Crystal  Symmetry  Functional  Remark  Energy of formation [eV/atom]
Nb₂V₂Si₄As₃P  No. 107  DFT-PBEsol  -  -0.61
CrFeIr2  Pmmm  DFT-PBEsol  doubtful: it relaxed to a cell whose proportions differ from the given one's by over 8%  -0.13